First-principles data

When Co2PdGe2 (P4/mbm, #127) is calculated with DFT (r2SCAN), the D(E_F) is 0.48 per eV per atom.

When Remeika phase Nd3Co4Sn13 (Pm-3n, #223) is calculated with DFT (r2SCAN), the D(E_F) is 0.36 per eV per atom.

When La2MgS3 (P-3m1) is calculated with DFT (r2SCAN), the D(E_F) is 0.27 per eV per atom.

When TiMo2GaC2 (P63/mmc, #194) is calculated with DFT (r2SCAN), the D(E_F) is 0.43 per eV per atom.

When CaLaNi2 (R3m, #160) is calculated with r2SCAN+rVV10, the D(E_F) is 0.70 per eV per atom.

When ScNi2Sn3 (I4/mmm, #139) is calculated with DFT (r2SCAN), the D(E_F) is 0.49 per eV per atom.

When BaAg3 (R-3m, #166) is calculated with DFT (r2SCAN), the D(E_F) is 0.35 per eV per atom.

When LaNi4CuGa2 (R-3m, #166) is calculated with DFT (r2SCAN), the D(E_F) is 0.45 per eV per atom.

When Sc4IrCu3 (P4/mmm, #123) is calculated with DFT (r2SCAN), the D(E_F) is 0.62 per eV per atom.

When Fe5Ir3 (Cmmm, #65) is calculated with DFT (r2SCAN), the D(E_F) is 0.30 per eV per atom.

When LaIr2Ga5 (Immm) is calculated with DFT (r2SCAN), the D(E_F) is 0.39 per eV per atom.

When Ni6GeSb (P4/mmm, #123) is calculated with DFT (r2SCAN), the D(E_F) is 0.45 per eV per atom.

We ran DFT (r2SCAN) on Ca3Rh4Si4 (I-43m, #217) and found that its D(E_F) is 0.36 per eV per atom.

We ran DFT (r2SCAN) on Gd2Mn3Cu9P7 (P-6, #174) and found that its D(E_F) is 0.084 per eV per atom.

We ran r2SCAN+rVV10 on La2FeSi (R3m, #160) and found that its D(E_F) is 0.70 per eV per atom.

We ran DFT (r2SCAN) on BaNiN (Pnma, #62) and found that its D(E_F) is 0.12 per eV per atom.

When Sc5NCl8 (C2/m, #12) is calculated with DFT (r2SCAN), the D(E_F) is 0.28 per eV per atom.

We ran DFT (r2SCAN) on Ca4Pt (I41/amd) and found that its D(E_F) is 0.59 per eV per atom.

When CaPtGe2 (Cmcm, #63) is calculated with DFT (r2SCAN), the D(E_F) is 0.30 per eV per atom.

When AsTe3 (R-3m, #166) is calculated with r2SCAN+rVV10, the D(E_F) is 0.52 per eV per atom.

When Ca2Cu3AuGe4 (P-4m2, #115) is calculated with DFT (r2SCAN), the D(E_F) is 0.35 per eV per atom.

When CoRhPd (Cmcm) is calculated with DFT (r2SCAN), the D(E_F) is 0.67 per eV per atom.

When Cr4Co8Al3Ge (R-3m, #166) is calculated with DFT (r2SCAN), the D(E_F) is 0.46 per eV per atom.

When Ba3Cu2Zn2As4 (P-3m1) is calculated with r2SCAN+rVV10, the D(E_F) is 0.027 per eV per atom.